Q: What does DFT (r2SCAN) give for MgNiP (P-6m2) (remark: without LO-TO splitting)?
A: The top zone-centre optical mode is 416 cm-1.